r²SCAN+rVV10 predicts that the etch step (*Si)2(*SiI)SiI + H2O(g) → (*Si)2SiI(OH) + *SiHI (H2O breaking the Si-Si dimer bond) on iodine-passivated Si(100)-2×1 surface with one iodine atom on each dimer atom (supercell cross-section 1.18 nm²) (remark: includes the strain of a crowded layer) has a Si-O distance at the transition state (a bond that the reaction forms) of 1.78 Å, a Si-H distance at the transition state (a bond that the reaction forms) of 1.78 Å, an oxygen–hydrogen separation in the transition state for the bond that breaks of 1.19 Å, a scissile Si–Si bond length in the transition-state geometry of 3.09 Å and a TS imaginary frequency (lower bound) of 1084 cm-1.